Calculated properties

compound	symmetry	case	theory	remark	¹⁷⁷Hf Fermi contact hyperfine interaction [MHz]	¹⁷⁷Hf anisotropic hyperfine parameter b (A∥ = a + 2b) [MHz]
baddeleyite-type hafnium oxide	-	defect pair of tantalum incorporated on the hafnium sublattice and strontium incorporated on the hafnium sublattice, charge 0, spin 1/2, about C1 symmetry, nucleus: Hf with 7 O at 1.97 to 2.41 Å, 2.09 Å from the atom with the most spin	r2SCAN on HSE06 geometries	the isotropic part lacks core polarization	-20.8	-0.99
HfZrO4	Pc	W on Hf's site next to interstitial H, polar orthorhombic phase, Hf and Zr in alternate (001) planes, charge -1, spin 1, about C1 symmetry, nucleus: Hf with 7 O at 2.04 to 2.28 Å, 3.34 Å from the atom with the most spin	r2SCAN on HSE06 geometries	hardly checked against measurements for such a metal; the isotropic part lacks core polarization	4.00	0.27
HfSiO4	I41/amd	P on Si's site next to Ti on Hf's site, charge -1, spin 1, about Cs symmetry, nucleus: Hf with 8 O at 2.12 to 2.31 Å, 3.6 Å from the atom with the most spin	PBEsol on HSE06 geometries	hardly checked against measurements for such a metal; the isotropic part lacks core polarization	1.90	0.16